{"formula": "4H-SiC", "sg": "P63mc", "case": "(0001) in-plane biaxial strain of -2.4%", "xc": "PBE", "out-of-plane strain ε⊥ for the (0001) orientation [%]": 0.480}
{"formula": "Ni3PtSi4", "sg": "R3", "case": "(0001) in-plane biaxial strain of -1.5%", "xc": "PBEsol", "out-of-plane strain ε⊥ for the (0001) orientation [%]": 2.057}